Calculated properties

Task: estimate the DFT-r2SCAN result for the (210) surface of AgZnF3 (space group Pm-3m) (ending in ZnF2 over AgF, from the bulk band edges).
Answer: ionization energy 6.87 eV

Task: estimate the DFT-HSE06 result for beta-V₂O₅ (102) (O termination above V, O, O, O, 2 O, 2 V, 2 O, V and O, from the bulk band edges).
Answer: ionization energy 9.51 eV

Task: estimate the DFT-r2SCAN result for trigonal nickel iridium fluoride NiIrF₆ (10-12) (space group P-31c, No. 163) (2 F termination above 2 F, from the bulk band edges).
Answer: ionization energy 7.39 eV

Task: estimate the DFT-r2SCAN result for TlNO₃-III (011) (space group Pnma, No. 62) (O termination above N and O, from the bulk band edges).
Answer: ionization energy 6.72 eV

Task: estimate the DFT-r2SCAN result for α-CaAlF₅ (110) (space group C2/c, No. 15) (F termination above F and F, from the bulk band edges).
Answer: ionization energy 12.76 eV

Task: estimate the DFT-HSE06 result for orthorhombic barium manganese oxide Ba₄Mn₃O₁₀ (010) (space group Cmce, No. 64) (BaO termination above Mn, from the bulk band edges).
Answer: ionization energy 4.62 eV

Task: estimate the DFT-HSE06 result for triclinic Co(C₄H₆N₈)(N₃)₂ (001) (space group P-1, No. 2) (N termination above H, from the bulk band edges).
Answer: ionization energy 6.56 eV

Task: estimate the r2SCAN+rVV10 result for monoclinic barium strontium tin selenide Ba₂SrSnSe₄ (10-1) (space group P2/m, No. 10) (Se termination above BaSr, from the bulk band edges).
Answer: ionization energy 3.81 eV

Q: What does DFT-HSE06 give for monoclinic MoSbOF₉ (10-2) (space group P2₁/c, No. 14) (F termination above F, from the bulk band edges)?
A: The ionization energy is 11.44 eV.

Q: What does r2SCAN+U give for cubic LaCrO₃ (211) (half a layer of O termination above LaCrO, from the bulk band edges)?
A: The ionization energy is 5.16 eV.

Q: What does DFT-HSE06 give for trigonal LaSc(PO₄)₂ (0001) (space group P-3m1, No. 164) (half a layer of LaO₂ termination above P, from the bulk band edges)?
A: The ionization energy is 6.13 eV.

Task: estimate the DFT-HSE06 result for triclinic Bi₂B₈O₁₅ (001) (space group P-1, No. 2) (O termination above BiB₂O₂, from the bulk band edges).
Answer: ionization energy 5.74 eV

Q: What does r2SCAN+U give for the (110) facet of Co-åkermanite (Ca₂CoSi₂O₇) (SiO termination above 2 O, from the bulk band edges)?
A: The ionization energy is 5.34 eV.

Task: estimate the DFT-r2SCAN result for the (021) surface of Al7BN8 (space group Cm) (ending in N over Al4N3, from the bulk band edges).
Answer: ionization energy 5.20 eV

Task: estimate the DFT-HSE06 result for ordered inverse spinel MgIn₂O₄ (100) (space group P4₁22, No. 91) (half a layer of O termination above half a layer of In, half a layer of O and MgIn₃O₄, from the bulk band edges).
Answer: ionization energy 7.73 eV

Task: estimate the DFT-HSE06 result for rhombohedral barium manganese oxide Ba₃Mn₂O₈ (10-11) (space group R-3m, No. 166) (half a layer of Ba termination above Ba and O, from the bulk band edges).
Answer: ionization energy 4.58 eV

Task: estimate the DFT-HSE06 result for the (011) surface of NiIn(BO3)2 (space group P-1) (ending in O over O and NiInB2O2, from the bulk band edges).
Answer: ionization energy 8.52 eV

Task: estimate the DFT-HSE06 result for monoclinic barium strontium molybdenum oxide Ba₂SrMoO₆ (11-1) (space group C2/m, No. 12) (O termination above SrMoO₂, from the bulk band edges).
Answer: ionization energy 6.15 eV

Q: What does DFT-r2SCAN give for the (101) surface of La2HfO5 (space group Pnma) (ending in half a plane of O over Hf, from the bulk band edges)?
A: The ionization energy is 5.90 eV.

Task: estimate the DFT-r2SCAN result for monoclinic scandium gallium nitride ScGa₇N₈ (021) (space group Cm, No. 8) (ScGa₃N₄ termination above Ga₄N₄, from the bulk band edges).
Answer: ionization energy 5.15 eV

Task: estimate the DFT-HSE06 result for orthorhombic SmCoO₃ (121) (4 O termination above O, from the bulk band edges) (remark: 4f levels left out).
Answer: ionization energy 7.56 eV

Q: What does DFT-HSE06 give for triclinic KSb₂(PO₄)(SO₄)₂ (011) (space group P-1, No. 2) (K termination above O, from the bulk band edges)?
A: The ionization energy is 6.91 eV.

Task: estimate the r2SCAN+rVV10 result for monoclinic Ag₂CdSnSe₃S (111) (space group Cm, No. 8) (Ag termination above Se, from the bulk band edges).
Answer: ionization energy 5.53 eV

Q: What does DFT-HSE06 give for rhombohedral cadmium zinc oxide Cd₄ZnO₅ (11-20) (space group R3m, No. 160) (Cd₄ZnO₅ termination above Cd₄ZnO₅, from the bulk band edges)?
A: The ionization energy is 6.36 eV.